First-principles data

With GGA-PBEsol, we obtain for Pt6GeSi2 (P-6) (+2% uniaxial strain along [0001], other dimensions held) a density of states within about 0.2 eV of the Fermi level of 0.212 states/eV per atom, an energy relative to the unstrained cell of 4.124 meV/atom and a uniaxial stress, positive in tension of 4.593 GPa. Calculations on TaRuCoAl (#99) (at 6 GPa) with GGA-PBE yield a density of states within about 0.2 eV of the Fermi level of 0.567 states/eV per atom and a mean Fermi velocity of 3.377 10⁵ m/s.